MnS2 (P63mc), spins up-up-down-down / DFT (LDA) / net magnetization: 0.00 μB per atom
HfFe4Al8 (I4/mmm), at 5 GPa / MVS / net magnetization: 0.58 μB per atom
Ir3Fe2 (C2/m), up-up-down magnetic order / TM / net magnetization: 0.26 μB per atom
PdCo (R-3m), pressure: 10 GPa / LAK / net magnetization: 1.12 μB per atom; vs experimental value: PdCo (phase not stated) at ambient pressure: saturation moment per atom 1.16 μB
TiHf2VO8 (C222) / WC / net magnetization: 0.08 μB per atom
bixbyite dimanganese trioxide (Ia-3) / PBEsol+SOC / net magnetization: 1.60 μB per atom
Mn2CaSb2 (P-3m1), biaxial ε_∥ = +3%, (0001) plane / DFT-PBEsol (remark: not the ground state) / net magnetization: 1.26 μB per atom
CrFeSi2 (Fm-3m) / DFT-r2SCAN / net magnetization: 0.45 μB per atom
Na6CrNi5O12 (P-1) / DFT-r2SCAN / net magnetization: 0.33 μB per atom
TiAgCo2 (P4/mmm) / WC / net magnetization: 0.20 μB per atom
Ag5Cr (C2/m) / PBEsol+SOC / net magnetization: 0.00 μB per atom
NiRuSi (P4/nmm), same cell size and shape as PtNiSi / DFT-HSE06 / net magnetization: 0.60 μB per atom